orthorhombic Sc2CrC3 in Pbam was studied in r2SCAN meta-GGA, where its site moments (Cr) equals 1.04 μB. Within r2SCAN+U, CoMn3(PO4)4 in Pm is found to have a site moments (Co) of 2.98 μB. monoclinic La2ScVS6 in P21/c was studied in r2SCAN meta-GGA, where its site moments (V) equals 1.71 μB. tetragonal Ti2CrCoIr2Ga2 in P-4m2 was studied in r2SCAN meta-GGA, where its site moments (Ti) equals -0.11 μB, its site moments (Cr) equals 2.70 μB and its site moments (Co) equals -1.60 μB. Within r2SCAN meta-GGA, rhombohedral Na4CrTi3S8 in R3m is found to have a site moments (Cr) of 2.72 μB and a site moments (Ti) of -0.74 μB. La4Ge2Sb in I-42d was studied in r2SCAN meta-GGA, where its site moments (La) equals 0.05 μB. Within r2SCAN meta-GGA, monoclinic Rb2Ni2NpS4 in C2/m is found to have a site moments (Ni) of -1.04 μB and a site moments (Np) of 3.30 μB. hexagonal TiRuC in P-62m was studied in r2SCAN meta-GGA, where its site moments (Ru) equals 0.06 μB.